orthorhombic intermetallic Cu<sub>4</sub>Au in Immm, No. 71
functional: r2SCAN
Cu 3d electron count per atom (filled states): 9.8
copper 3d band centre (filled states only, Fermi level at zero): -2.84 eV
Au 5d electron count per atom (filled states): 9.7
gold 5d band centre (filled states only, Fermi level at zero): -5.09 eV

tetragonal InCrSeF<sub>2</sub> in P4/mmm, No. 123
functional: r2SCAN
interband imaginary permittivity ε″ at 0.5 eV: 5.7
interband imaginary permittivity ε″ at 0.75 eV: 2.6
interband imaginary permittivity ε″ at 1 eV: 1.7
interband imaginary permittivity ε″ at 1.25 eV: 2.1
interband imaginary permittivity ε″ at 1.5 eV: 1.9
interband imaginary permittivity ε″ at 2 eV: 1.5

rhombohedral thallium protactinium neptunium oxide (Tl<sub>4</sub>PaNp<sub>3</sub>O<sub>12</sub>) in R-3, No. 148
functional: r2SCAN+U
average Bader volume per Tl atom: 25.5 Å3
average Bader volume per Pa atom: 15.4 Å3
average Bader volume per Np atom: 15.1 Å3
average Bader volume per O atom: 13.9 Å3

K3LuGe2O7 in P63/mmc
functional: HSE06
calculated E<sub>g</sub> (direct): 4.83 eV
calculated E<sub>g</sub> (with SOC): 4.76 eV

monoclinic C<sub>13</sub>H<sub>9</sub>BrF<sub>5</sub>N in Pc, No. 7
functional: r2SCAN+rVV10 shifted to the HSE06 gap
refractive index n<sub>b</sub> at 589 nm: 1.65
n (λ = 589 nm, E at 25° to c): 1.68
index of refraction at 35° to the a-axis for a wavelength of 589 nm: 1.83

tetragonal iron cobalt boride (Fe<sub>2</sub>CoB<sub>2</sub>) in P4/mbm, No. 127
functional: r2SCAN
elastic stiffness constant C<sub>11</sub>: 440 GPa
elastic stiffness constant C<sub>12</sub>: 153 GPa
elastic stiffness constant C<sub>13</sub>: 167 GPa
elastic stiffness constant C<sub>33</sub>: 349 GPa
elastic stiffness constant C<sub>44</sub>: 204 GPa
elastic stiffness constant C<sub>66</sub>: 153 GPa

trigonal Gd<sub>2</sub>CF<sub>2</sub> in P-3m1, No. 164
functional: r2SCAN shifted to the HSE06 gap
calculated absorption onset energy minus bandgap: 0.06 eV
direct optical absorption onset E<sub>onset</sub> at 10 μm⁻¹: 2.09 eV
direct optical absorption coefficient α at λ = 589 nm: 11 per μm
ideal solar cell efficiency η (thickness L = 0.5 μm, direct absorption): 24.1 %

tetragonal Cs<sub>2</sub>IF in P4/nmm, No. 129
functional: r2SCAN+rVV10
shortest Cs–F bond length: 2.72 angstrom
shortest Cs–I bond length: 3.92 angstrom